First-principles data

When the SrMgAg$_{5}$ (100) surface (space group I-4m2) (10.8 Å thick) is calculated with MS-B86bl (remark: doubtful: it includes the strain energy of another functional's geometry), the specific surface energy is 0.81 J m⁻². When the Cu$_{2}$HgGeS$_{2}$Se$_{2}$ (110) surface (space group Fmm2) (11.2 Å thick) is calculated with PET-MAD-S 1.6+D3(BJ) (machine-learned potential), the specific surface energy is 0.75 J m⁻². We ran hybrid DFT (HSE06) on the Ca$_{3}$Zn$_{2}$Ge$_{4}$ (010) surface (space group C2/m) (8.4 Å thick) (remark: doubtful: it includes the strain energy of another functional's geometry) and found that its specific surface energy is 0.82 J m⁻². We ran optB86b-vdW on the BaMo$_{3}$Se$_{3}$ (10-10) surface (space group P6$_{3}$/m) (7.7 Å thick) (remark: doubtful: it includes the strain energy of another functional's geometry) and found that its specific surface energy is 0.52 J m⁻². When the La$_{3}$Au$_{2}$As$_{4}$ (110) surface (space group C2/m) (7.9 Å thick) is calculated with vdW-DF3-opt2 (remark: doubtful: it includes the strain energy of another functional's geometry), the specific surface energy is 0.96 J m⁻². When the (11-20) surface of UHg2 (space group P6/mmm) (12.7 Å film) is calculated with DFT-PBEsol, the specific surface energy is 1.07 J m⁻². When the ordered Ba$_{0.5}$Ca$_{1.5}$Ge (110) surface (space group Pmc2$_{1}$) (13.0 Å thick) is calculated with optPBE-vdW (remark: doubtful: it includes the strain energy of another functional's geometry), the specific surface energy is 0.69 J m⁻². We ran r2SCAN+rVV10 on the (101) facet of iron diindium tetraselenide (FeIn$_{2}$Se$_{4}$) (space group I-42m) (5.1 Å thick) (remark: doubtful: it includes the strain energy of another functional's geometry) and found that its specific surface energy is 0.45 J m⁻². When the Ta$_{3}$Mo$_{3}$C$_{4}$ (110) surface (space group P4mm) (8.8 Å thick) is calculated with hybrid DFT (HSE06) (remark: doubtful: it includes the strain energy of another functional's geometry), the specific surface energy is 1.73 J m⁻². We ran r2SCAN+SOC on the (100) facet of ditantalum silicide (Ta$_{2}$Si) (space group Pnma) (16.8 Å thick) and found that its specific surface energy is 3.43 J m⁻². We ran SevenNet-0 (machine-learned potential) on the Ni$_{2}$AuSn$_{2}$Sb$_{2}$ (10-11) surface (space group R-3m) (11.0 Å thick) and found that its specific surface energy is 0.38 J m⁻². We ran DFT-PBEsol on the Hf$_{6}$InN (11-20) surface (space group R-3) (4.2 Å thick) and found that its specific surface energy is 2.06 J m⁻².